DFT results

DD-RSH-CAM predicts that Na$_\text{i}$ in 1T-HfS$_2$ in #164 has a r$_{min}$(Na–S), charge state q = +1 of 2.65 Å.

r2SCAN+rVV10 predicts that Na$_\text{i}$ in 2H-WS$_2$ has a r$_{min}$(Na–S), charge state q = +1 of 2.54 Å.